Computed values

unpassivated Ta(110) surface, reaction NMe2* + H* → HNMe2 (ligand's removal by adsorbed hydrogen; following HNMe2 → NMe2* + H*), 1.23 nm² surface cell
functional: transition-state theory on r2SCAN+rVV10
remark: not checked against measurements; the products lie above the transition state
lg(k/s⁻¹) at 100 °C: -13.0
lg(k/s⁻¹) at 200 °C: -7.3
lg(k/s⁻¹) at 300 °C: -3.5
lg(k/s⁻¹) at 400 °C: -0.9

gas-phase Sc(NCO)2⁺ production via e⁻ + Sc(NCO)3 → Sc(NCO)2⁺ + NCO + 2e⁻
functional: CCSD(T)//ωB97X-D3(BJ)
remark: not checked against measurements
thermochemical threshold at 0 K: 12.22 eV

alpha-GaN, defect pair of Mn replacing Ga and Sc replacing Ga (Mn_Ga–Sc_Ga), charge +1, spin 3/2, about Cs symmetry, nucleus: N with 1 Mn at 1.96 Å and 3 Ga at 1.97 to 1.98 Å, 1.96 Å from the atom with the most spin
functional: r2SCAN on HSE06 geometries
remark: in a test radical the isotropic part was over 25% off the all-electron value
¹⁴N isotropic hyperfine coupling constant: 8.91 MHz
nitrogen-14 anisotropic hyperfine parameter (A∥ − a)/2: 1.76 MHz

the gas-phase protolysis WOCl4 + CH3C(O)OH → WO(CH3C(O)O)Cl3 + HCl
functional: r2SCAN-D4//ωB97X-D3(BJ)
remark: the same calculation in ωB97M-V missed its lab check on transition metals' reaction enthalpies
molar reaction enthalpy Δ_rH at T = 298 K: -18.3 kJ/mol

α-cristobalite SiO2(101) with 4.9 F per nm², ligand transfer F* + PCl3 → Cl* + PFCl2, which hands Cl to a top Si atom (originally bonded to 3 O and 1 F), 1.63 nm² cell
functional: ωB97M-V//r2SCAN+rVV10
remark: not checked against measurements
adsorption energy before reaction (negative if bound): -0.37 eV
reaction energy ΔE = E(separated products) − E(separated reactants): 0.15 eV
ΔE from separated reactants to adsorbed products, prior to desorption: -0.08 eV
ΔE_des of the gaseous product: 0.24 eV

amorphous In-Ga-Zn-O (In:Ga:Zn = 2:1:2), O atom (bonded to 1 In and 2 Zn; to 2 In and 2 Zn without the defect; 3.03 Å from the defect) at interstitial H (charge -1; as H on metal; nearest metals Zn at 1.6 Å, In at 1.9 Å, Ga at 3.4 Å, Zn at 3.5 Å and Zn at 3.5 Å)
functional: HSE06 on r2SCAN geometries
remark: such values missed their lab check; a learned potential made the glass; usually not the lowest form at this charge; the sign means little, as η is near 1
C_Q(¹⁷O): 4.05 MHz

aqueous conversion of [WO2(H3SiO4)2(OH)]⁻ (distorted trigonal bipyramidal, singlet, ligand bound by 2 O, protonated at O ×6) to [WO2(H2SiO4)(H3SiO4)(H2O)]⁻ (octahedral, singlet, ligand bound by 3 O, protonated at O ×5), balanced by liquid water; ligand, in any protonation state: silicate
functional: r2SCAN-D4/SMD//B3LYP-D4 with no outer waters
remark: not checked against measurements
standard ΔG at 25 °C: 13.3 kJ/mol

ordered Mg0.25Zn0.75Se [No. 215], interstitial P (P_i), chemically ordered alloy
functional: r2SCAN with HSE06 band edges
remark: a lower state may be missing; the host's gap may be too narrow
(+/0) thermodynamic transition level above the valence band edge: 1.46 eV
donor ionization energy (+/0): 1.18 eV
acceptor ionization energy (0/−): 1.70 eV
(0/−) thermodynamic transition level below the conduction band edge: 0.93 eV

amorphous In-Ga-Zn oxide (In:Ga:Zn = 2:3:1), O atom (bonded to 2 In and 2 Ga; 3.03 Å from the defect) at interstitial H (charge -1; as a hydroxyl; nearest metals Ga at 2.3 Å, Ga at 2.3 Å, Ga at 2.7 Å, In at 2.8 Å and In at 2.9 Å)
functional: r²SCAN
remark: such values missed their lab check; a learned potential made the glass; metals trap two of the electrons, and in HSE06 such forms are almost never as stable as charge +1
C_Q(¹⁷O): -1.85 MHz
quadrupolar asymmetry parameter η_Q: 0.89

non-crystalline HfSiO4, reaction Si-O + CH3OH → Si-OCH3 + H-O of one molecule with one Si-O bond, at one 1.62 Å bond between the attacked Si (bonded to 4 O) and the leaving O (bonded to 1 Si and 2 Hf, at 93° and 171° to the bond), selected for its low transition state
functional: r2SCAN+rVV10
remark: barely checked against measurements; a learned potential made the glass; other bonds change too; probably about 0.2 eV too low, to judge by coupled cluster on molecules; the search is unsure in glasses with a metal; the highest of 2 saddles; includes the molecule's move from another atom, where it may react more easily; the attacked bond doesn't fully break; a higher saddle may lie on the way
barrier to reaction from the molecule's energetically most favourable state beside the bond: 1.33 eV

single In adatom at a close-packed step of Ag(100)
functional: transition-state theory on RPBE with r2SCAN+rVV10's prefactor
remark: the same calculation in r2SCAN+rVV10 missed its lab check on barriers
hopping rate per path along the step edge, at its foot, at 25 °C: 4.3e+09 s⁻¹
hopping rate per path along the step edge, at its foot, at 100 °C: 1.5e+10 s⁻¹
hopping rate per path along the step edge, at its foot, at 250 °C: 6.1e+10 s⁻¹

Ge(100)-(2×1), with one H on each dimer atom, etch step (*Ge)2(*GeH)GeH + Br(g) → (*Ge)2(*GeH)Ge• + HBr(g) (Br• taking H), 1.28 nm² cell
functional: RPBE//r2SCAN+rVV10
remark: not checked against measurements; the path is probably at a poor site
desorption energy E_des of the volatile product: -0.06 eV

bare Ru(0001), band of the skeletal bend at C bonded to O, two Ru and W (mixed with the Ru-O stretch of O bonded to C and Ru; one mode per cell) at the reacting site after the step W(CO)5* → W(CO)4* + CO* (earlier: W(CO)6 dissociates at its bond to CO), 1.0 nm² cell
functional: r2SCAN+rVV10
remark: not checked against measurements; the product may have lower forms
infrared intensity per cell for polarization perpendicular to the surface: 0.6 km/mol

a shorted capacitor of wurtzite Al0.67Sc0.33N (0001) between Al(111) electrodes, 8 cation planes thick, ordered alloy with zigzag chains of the rarer cation, fcc Al strained to fit the film, abrupt single-domain model, polarized from bottom to top, with one N vacancy in the outermost layer at the bottom interface, one per 55 Å², neutral cell, planes counted from the interface that the polarization points away from
functional: r2SCAN+rVV10
remark: not checked against measurements; an electrode reconstructed
average Bader charge of the cations in cation plane 1: 1.99 e
average Bader charge of the cations in cation plane 2: 2.23 e
average Bader charge of the cations in cation plane 3: 2.22 e
average Bader charge of the cations in cation plane 4: 2.23 e
average Bader charge of the cations in cation plane 5: 2.23 e
average Bader charge of the cations in cation plane 6: 2.23 e

thermal ALD of MoSi2 on Mo/Si-terminated tetragonal MoSi2(110) from Mo(C6H6)2, then SiH3CH3, doses: 10 Pa for 2 s then 100 Pa for 10 s, with 5 s purges
functional: a mean-field microkinetic model on r2SCAN+rVV10//rev-vdW-DF2 (worse than guessing on published processes)
remark: this model missed its lab check; the model has no sink for the precursor's carbon, so any that stays limits growth; no growth of MoSi2, with solid C favoured; that may be false, as this functional puts deposition too far uphill; not yet steady
net Mo deposition per ALD cycle at 200 °C: 0.00 atoms/nm²
net Si deposition per ALD cycle at 200 °C: 0.0086 atoms/nm²

Si2N2O [Cmc21], vanadium (V, which isn't a vacancy) on Si's site, charge 0, spin 1/2, about C1 symmetry, nucleus: Si with 1 O at 1.62 Å and 3 N at 1.71 to 1.73 Å, 3.16 Å from the atom with the most spin
functional: DD-PBE0 on HSE06 geometries
N↑ − N↓ in the atom's Voronoi cell: 0.006 electrons